## RuPd3 (Pm-3m), on the lattice of FePd3
r2SCAN results
remark: doubtful
mean carrier speed at the Fermi energy: 3.495 10⁵ m/s

## MnFeCo3Ni3 (P4mm), +2.4% biaxial strain in the (001) plane
PBEsol results
volume: 10.8 A^3/atom

## Ga$_{2}$ZnPt$_{2}$ (No. 164)
r2SCAN results
elastic stiffness c33: 258.4 GPa
elastic stiffness c44: 47.45 GPa
Poisson's ratio (Voigt–Reuss–Hill average): 0.358
polycrystalline longitudinal sound velocity: 4.247 km s⁻¹
transverse sound velocity v$_{t}$ of the polycrystalline aggregate: 1.998 km s⁻¹
elastic Debye temperature θ$_{D}$: 264.9 K

## In$_{2}$CdCu$_{2}$Se$_{5}$ (No. 8)
MACE-MPA-0+D3(BJ) (machine-learned potential) results
volume: 25.2 A^3/atom

## C$_{14}$H$_{18}$Ag$_{2}$Cl$_{4}$N$_{2}$ (No. 12)
HSE06+D3 results
mass per unit volume: 2.057 g/cm3
average nearest-neighbour interatomic distance: 1.302 Å
lattice parameter along the a axis: 17.72 Å
lattice parameter b: 6.815 Å
unit-cell edge length c: 8.118 Å
conventional unit-cell parameter β: 109.6 degrees

## RhKF$_{6}$ (No. 148), +1% isotropic strain within the (10$\bar{1}$0) plane
PBEsol results
DOS near E$_{F}$ (about ±0.2 eV): 0.835 states/eV per atom
near-E$_{F}$ spin polarization: -99.98 %
largest atomic spin magnetic moment: 1.162 μ_B
E$_{strain}$: -0.188 meV atom⁻¹
avg. in-plane stress (+ = tension): 0.324 GPa

## Al$_{2}$Ga$_{3}$N$_{4}$P (No. 160), under an applied pressure of 9 GPa
vdW-DF2 results
calculated energy gap: 0.00 eV

## Cr$_{6}$Ti$_{3}$Hf$_{5}$ (No. 6)
PBEsol results
DOS near E$_{F}$ (about ±0.4 eV): 1.217 states/eV per atom

## Au$_{3}$Li$_{2}$Gd (No. 123)
HSEsol results
net magnetization: 1.24 μB per atom

## AlGa$_{4}$B$_{3}$Sb$_{8}$ (No. 25)
HSE06 results
calculated minimum direct band gap: 0.413 eV

## OsNb$_{3}$Zr (No. 160)
HSE06 results
DOS near E$_{F}$ (about ±0.2 eV): 0.742 states/eV per atom

## HfMo2S8 (P-3m1)
r2SCAN+D3(BJ) results
volume: 24.9 A^3/atom